- Na2YScTe4 (space group P-3m1): r2SCAN+rVV10 net magnetic moment μ 0.0 μ_B/atom
- SnSc16Si15O56 (space group R-3m, rhombohedral): r2SCAN net magnetic moment μ 0.0 μ_B/atom
- La2RuRhGe2 (space group P-4m2): r2SCAN net magnetic moment μ 0.0 μ_B/atom
- W8AlY7O32 (space group P1, triclinic): r2SCAN+U net magnetic moment μ 0.2 μ_B/atom
- GeSb2O6 (space group P312, trigonal): r2SCAN+D4 net magnetic moment μ 0.0 μ_B/atom
- Cu2TlSe2 (space group I4/mmm, tetragonal): r2SCAN net magnetic moment μ 0.0 μ_B/atom
- Mg6Ca15Sb4As2S12 (space group C2/m, monoclinic): r2SCAN+rVV10 net magnetic moment μ 0.0 μ_B/atom
- Be2Li2O3 (space group P43212, tetragonal): r2SCAN net magnetic moment μ 0.0 μ_B/atom
- MgZrN2 (space group I41/amd): r2SCAN net magnetic moment μ 0.0 μ_B/atom
- potassium metaarsenate (space group P-1, triclinic): r2SCAN net magnetic moment μ 0.0 μ_B/atom
- BiGd2O2 (space group I4/mmm, tetragonal): r2SCAN net magnetic moment μ 0.0 μ_B/atom
- Al2PtOsY2 (space group Pmc21, orthorhombic): r2SCAN net magnetic moment μ 0.0 μ_B/atom
- GaCu2Sc3 (space group F-43m, cubic): r2SCAN net magnetic moment μ 0.0 μ_B/atom
- SnMg3Te2I4 (space group R-3m, rhombohedral): r2SCAN+rVV10 net magnetic moment μ 0.0 μ_B/atom
- PtPd2Mo9 (space group C2/m, monoclinic): PBEsol net magnetic moment μ 0.0 μ_B/atom
- Li3Na3Sb2 (space group P-3m1, trigonal): r2SCAN+rVV10 net magnetic moment μ 0.0 μ_B/atom